{"compound": "4H-silicon carbide", "space_group": "P63mc, hexagonal", "system": "P63mc (form 2) before relaxation", "method": "MACE-MPA-0 (machine-learned potential)", "relative energy E_rel vs. the P63mc (form 1) polymorph [meV/atom]": 1.20}
{"compound": "zirconium carbide", "space_group": "P63mc, hexagonal", "system": "P63mc (form 2) before relaxation", "method": "PBEsol", "relative energy E_rel vs. the P63mc (form 1) polymorph [meV/atom]": 10.09}
{"compound": "6H-ZnS", "space_group": "P63mc", "system": "started as P63mc (form 2)", "method": "Stillinger-Weber (force field)", "relative energy E_rel vs. the P63mc (form 1) polymorph [meV/atom]": 0.00}
{"compound": "ZnTe", "space_group": "P63mc", "system": "started as P63mc (form 2)", "method": "RPBE", "remark": "doubtful: it includes the strain energy of another functional's geometry", "relative energy E_rel vs. the P63mc (form 1) polymorph [meV/atom]": 0.12}